Calculated properties

DFT (r2SCAN) gives (In, La) co-doped layered hexagonal AlN with 8.33% In and 8.33% La on the cation sites, layers held flat (stress-free, one quasi-random Al40In4La4N48 cell) (remark: not checked against measurements) a ΔE relative to wurtzite of 318.3 meV per formula unit.
r2SCAN on HSE06 geometries gives the oxygen–zirconium complex (O_i–Zr_Si) in alpha-quartz silica (charge +1, spin 1/2, about C1 symmetry, nucleus: Zr with 6 O at 1.89 to 2.52 Å, part of the defect, 2.32 Å from the atom with the most spin) (remark: the isotropic part lacks core polarization; in a test radical the isotropic part was over 25% off the all-electron value) a ⁹¹Zr dipolar hyperfine term T (A∥ = a_iso + 2T) of -0.35 MHz.